an O vacancy near the interface of orthorhombic Hf0.5Zr0.5O2(100) on amorphous SiO2 (0.3 Å into the orthorhombic Hf0.5Zr0.5O2 from interface 1, at a site bonded to 1 Hf + 1 Si + 1 Zr) was studied in r2SCAN (remark: one site in one model; the same calculation in HSE06 missed its lab check), where its ε(+2/0) − E_VBM (orthorhombic Hf₀.₅Zr₀.₅O₂) equals 3.04 eV, its ε(0/-1) − E_VBM (orthorhombic Hf₀.₅Zr₀.₅O₂) equals 4.18 eV and its ε(-1/-2) − E_VBM (orthorhombic Hf₀.₅Zr₀.₅O₂) equals 4.27 eV.